First-principles data

compound, symmetry, functional, density of states within about 0.2 eV of the Fermi energy [states/eV per atom]
Ni6In2N, Fm-3m, DFT-LDA, 0.620